Calculated properties

crystal, system, method, remark, net Ir growth per cycle at 100 °C [atoms/nm²]
thermal atomic layer deposition of iridium on the Ir(111) surface with Ir(Me-amd)(CO)₂ followed by O₃ and then H₂, "doses: 10 Pa for 2 s then 100 Pa for 10 s then 100 Pa for 10 s, with 5 s purges, Me-amd: N,N'-dimethylacetamidinate", a mean-field microkinetic model on r2SCAN+rVV10//rev-vdW-DF2 (worse than guessing on published processes), "this model missed its lab check; the model has no sink for the precursor's carbon, so any that stays limits growth; no growth of Ir; that may be false, as this functional puts deposition too far uphill; not yet steady", 0.019